First-principles data

Compound & Symmetry & Method & Remark & Result \\
\hline
La3Mg2Au3Al & Amm2 & r²SCAN & - & absolute value of eQV_zz/h at the aluminum nucleus 1.60 MHz; position of the highest-frequency peak in the aluminum NQR spectrum 0.461 MHz \\
C28H28CuN2O8 & P-1 & HSE & - & theoretical smallest direct band-gap energy Eg,dir 2.87 eV \\
Mg2Ca2Sr & P4/mbm & r²SCAN & metallic, and in good metals electrons carry most of the heat & bulk modulus divided by modulus of rigidity 2.06; longitudinal wave velocity 4.29 km/s; transverse elastic wave velocity vt 2.33 km/s; mean sound speed 2.60 km/s; TD 232 K; minimum lattice thermal conductivity κ_min 0.45 W/m·K \\
TlGeVTe3 & P21/m & r²SCAN+rVV10 & - & unscreened plasma frequency 0.47 eV; Fermi-surface rms average of vF 1.67 ×10⁵ m/s; bulk resistivity × electron mean free path 490 ×10⁻¹⁶ Ω m²; ħω_p,min 0.25 eV; largest principal value of ωp 0.62 eV; product of resistivity and electron mean free path along the most favourable axis 346 ×10⁻¹⁶ Ω m² \\
C8H8Cl2CuN4O8 & C2/c & r²SCAN+rVV10 & - & NN C–H separation 1.08 angstrom; NN C–N separation 1.34 angstrom; NN O–Cl separation 1.44 angstrom; NN Cu–N separation 2.04 angstrom \\
Mo5Ta & Cmmm & r²SCAN & - & density of states at the Fermi level with spin-orbit coupling 0.47 per eV per atom \\
FeEuKH6 & F-43m & r²SCAN & - & theoretical band gap 0.26 eV \\
Na4GaIr3S8 & R-3m & r²SCAN shifted to the HSE06 gap & - & n(E ⊥ c) at 589 nm 3.10; c-axis refractive index at 589 nm 2.59 \\
Zn11CuMg & C2/m & r²SCAN & - & theoretical band gap 0.00 eV \\
PaMnNSe2 & P4/nmm & r²SCAN & - & magnitude of ms(Mn) with SOC 4.35 μ_B \\
UPa3Cs4S12 & Im-3m & r²SCAN+rVV10 & - & splitting between the top valence band and the next same-spin band 0.00 eV \\
SnZn2Sr2Si & P-6m2 & r²SCAN & - & reflectance (λ = 450 nm) 38 %; reflectance (λ = 550 nm) 53 %; reflectance (λ = 633 nm) 49 %; reflectance (λ = 650 nm) 49 % \\